{"compound": "elementary step N2H4* → NH2NH* + H* on F-covered Rh(111) with 11.9 preadsorbed F atoms per nm²", "system": "slab area 1.01 × 10⁻¹⁴ cm² per cell", "method": "rev-vdW-DF2", "remark": "this method missed its lab check on clean surfaces' barriers; a lower path, on which other bonds change too, may exist; any barrier to entering the layer is left out", "transition-state energy relative to the gas-phase reactant [eV]": -0.85}
{"compound": "reaction Ru(cymene)(chd)* → Ru(cymene)* + chd* on Ru(10-15) precovered with 0.6 cymene per nm²", "system": "1.69 nm² cell, chd: 1,3-cyclohexadiene, cymene: p-cymene", "method": "rev-vdW-DF2", "remark": "this method missed its lab check on clean surfaces' barriers; the barrier may be far too high, as the path may not begin at the reactant's lowest pose; the layer rearranges into a higher form than its reference, and a lower one may exist; close to its periodic image, so may depend on the cell's size; the search may have missed a lower arrangement of the layer", "transition-state energy relative to the gas-phase reactant [eV]": -4.21, "coverage-induced shift of the transition-state energy from its clean-surface value, both relative to the gas phase [eV]": 0.98}
{"compound": "the reaction HCOOH* → COOH* + H* on Mo(321) precovered with 3.0 (CH3)3CN per nm²", "system": "1.67 nm² cell", "method": "rev-vdW-DF2", "remark": "this method missed its lab check on clean surfaces' barriers; the layer has a lower arrangement that the search missed; counts from the reactant's rearranged layer; the search may have missed a lower arrangement of the layer; any barrier to entering the layer is left out", "transition-state energy relative to the gas-phase reactant [eV]": -1.26}